DFT results

Q: What does r2SCAN give for the V-Fe-Sn compound V5Fe6Sn (space group Immm, no. 71)?
A: The mean Bader charge on vanadium atoms is 0.83 e, the mean Bader charge on iron atoms is -0.64 e and the mean Bader charge on tin atoms is -0.36 e.